DFT results

VMnFe2 (space group P4/mmm) by r2SCAN → absolute value of the nuclear quadrupole coupling constant of manganese 9.99 MHz, frequency of the uppermost Mn NQR line 3.00 MHz, EFG V_zz (Fe) 4.62 ×10²¹ V/m², (V_xx − V_yy)/V_zz at the Fe site 0.80
monoclinic potassium lithium fluoride (K3Li2F7) (space group P2/m, No. 10) by r2SCAN → magnetisation μ_0M 0.14 T, spin polarization at the Fermi level -99 %
triclinic lithium zinc tungsten oxide (Li2ZnW2O8) (space group P-1, No. 2) by r²SCAN shifted to the HSE06 gap → threshold energy for direct absorption of 1 per micrometer 5.17 eV, theoretical excess of the optical onset over the energy gap 0.30 eV, threshold energy for direct absorption of 10 per micrometer 5.35 eV, direct optical absorption coefficient α at λ = 589 nm 0.00 per μm, η_max of an ideal 0.5 μm thick solar cell (direct transitions only) 0.0 %
monoclinic lanthanum tantalum vanadium nitride (La2TaVN5) (space group P21, No. 4) by r2SCAN → net magnetic moment μ 0.0 μB per atom